Crystal & Functional & Structural energy difference relative to the R3m form [meV atom⁻¹] \\
\hline
moissanite-6H (SiC) & GFN1-xTB (tight binding) & -0.85 \\